{"formula": "β′-MoO3", "case": "Ru_Mo (site 2 of 2), 1 in 8", "xc": "MS1", "remark": "doubtful: it includes the strain energy of another functional's geometry", "substitutional energy [eV]": 5.6}
{"formula": "Li2PdTeO6", "sg": "R3", "case": "As_Te, 1 in 4", "xc": "r2SCAN", "substitutional energy [eV]": 0.7}